First-principles data

| Formula | System | Method | Remark | Isotropic ¹³⁹La hyperfine coupling a [MHz] | Axial ¹³⁹La hyperfine coupling b (A∥ = a + 2b) [MHz] |
|---|---|---|---|---|---|
| hexagonal lanthanum sesquioxide | substitutional Co impurity at the La site, charge +3, spin 5/2, about Cs symmetry, nucleus: La with 7 O at 2.34 to 2.72 Å, 3.99 Å from the atom with the most spin, mean of 2 alike | PBEsol on HSE06 geometries | hardly checked against measurements for such a metal; a lower, rearranged state exists; not a gapped ground state in this method; the isotropic part lacks core polarization | 3.71 | 1.43 |